When the reaction Zr(hfac)2* + F* + Hhfac(g) → Zr(hfac)3* + HF(g) at the added Zr atom (originally bonded to 6 F) on β-ZrF4(100) with one added ZrF4 unit (1.54 nm² cell) is calculated with rev-vdW-DF2//r²SCAN+rVV10 (remark: not checked against measurements; crowded by its periodic images), the reaction energy of the ligand's uptake is -0.06 eV. When the reaction Cu* + CNCH3(g) → Cu(CNCH3)* at a top Cu atom (originally bonded to 3 Cl) on (110) CuCl (1.60 nm² surface cell) is calculated with rev-vdW-DF2//r²SCAN+rVV10 (remark: not checked against measurements; the whole slab distorted, so it may not be the real surface), the reaction energy of the ligand's uptake is -1.36 eV. When the reaction Sn(CH3)3* + F* + Al(CH3)3(g) → Sn(CH3)4* + AlF(CH3)2(g) at a top Sn atom (originally bonded to 6 F) on SnF4(001) (1.65 nm² cell) is calculated with RPBE//r²SCAN+rVV10 (remark: not checked against measurements; a state is an ion pair, not a neutral adsorbed molecule; a state may be metastable), the reaction energy of the ligand's uptake is -0.58 eV. We ran r²SCAN+rVV10 on the reaction LaH* + F* + H2(g) → LaH2* + HF(g) at a top La atom (originally bonded to 9 F) on (0001) LaF₃ (1.33 nm² surface cell) (remark: not checked against measurements) and found that its reaction energy of the ligand's uptake is 2.47 eV. When the reaction Ga(CH3)2* + F* + CH4(g) → Ga(CH3)3* + HF(g) at a top Ga atom (originally bonded to 3 F and 2 O) on fluorinated β-Ga₂O₃(010) with 11.6×10¹⁴ F/cm² (1.37 nm² surface cell) is calculated with r²SCAN+rVV10 (remark: not checked against measurements; a state may be metastable; the surface is metastable, as it has a lower form), the reaction energy of the ligand's uptake is 2.01 eV. When the reaction Sc(HCOO)2* + HCOOH(g) → Sc(HCOO)3* + H* (on O) at a top Sc atom (originally bonded to 5 O) on bare bixbyite Sc2O3(111) (1.67 nm² cell) is calculated with RPBE//r²SCAN+rVV10 (remark: not checked against measurements; a state may be metastable; the last uptake includes an O atom's return to its site), the reaction energy of the ligand's uptake is -1.11 eV. When the reaction GaI* + F* + SiI4(g) → GaI2* + SiFI3(g) at a top Ga atom (originally bonded to 5 F) on five-coordinate site of GaF₃(011̄2) (2.01 nm² surface cell) is calculated with HSE06-D3(BJ)//r²SCAN+rVV10 (remark: not checked against measurements; a state may be metastable), the reaction energy of the ligand's uptake is -0.37 eV. When the reaction Al(Me2amd)* + F* + H(Me2amd)(g) → Al(Me2amd)2* + HF(g) (Me2amd = N,N'-dimethylacetamidinate) at a top Al atom (originally bonded to 3 F and 3 O) on fluorinated α-Al2O3(0001), with 10.2 F per nm² (in a rebuilt form of the surface, 1.37 nm² cell) is calculated with rev-vdW-DF2//r²SCAN+rVV10 (remark: not checked against measurements; the starting site has a lower form; the surface has many rebuilt forms, and lower ones may exist), the reaction energy of the ligand's uptake is -0.19 eV. We ran r²SCAN+rVV10 on the reaction Hf(hfac)3* + F* + Hhfac(g) → Hf(hfac)4* + HF(g) at a top Hf atom (originally bonded to already come out onto the surface, 6.3 Å from its site, and has 6 F) on F-covered monoclinic HfO₂(1̄11), 18.3 F atoms/nm² (rebuilt surface structure, A_cell = 1.31 nm²) (remark: not checked against measurements; crowded by its periodic images; the surface has many rebuilt forms, and lower ones may exist; the surface is metastable, as it has a lower form) and found that its reaction energy of the ligand's uptake is 0.17 eV. We ran rev-vdW-DF2//r²SCAN+rVV10 on the reaction Si* + CH3OH(g) → Si(OCH3)* + H* (on O) at a top Si atom (originally bonded to 4 O) on amorphous SiO₂ with 1.4 free OH per nm² (1.45 nm² surface cell) (remark: not checked against measurements; one patch of a glass that a learned potential made; the site is in a strained three-membered ring; the surface is metastable, as it has a lower form) and found that its reaction energy of the ligand's uptake is -1.69 eV. When the reaction AlBr2* + F* + SiBr4(g) → AlBr3* + SiFBr3(g) at a top Al atom (originally bonded to 5 F) on 5-fold site of α-AlF₃(011̄2) (1.92 nm² surface cell) is calculated with HSE06-D3(BJ)//r²SCAN+rVV10 (remark: not checked against measurements; a state may be metastable), the reaction energy of the ligand's uptake is 1.09 eV. When the reaction Sn(hfac)3* + F* + Hhfac(g) → Sn(hfac)4* + HF(g) at a top Sn atom (originally bonded to 5 O and 1 F) on fluorinated rutile SnO2(110), with 9.3 F per nm² (1.29 nm² cell) is calculated with HSE06-D3(BJ)//r²SCAN+rVV10 (remark: not checked against measurements; a state may be metastable; crowded by its periodic images; sensitive to the slab's thickness; the last uptake includes an O atom's return to its site), the reaction energy of the ligand's uptake is 1.88 eV.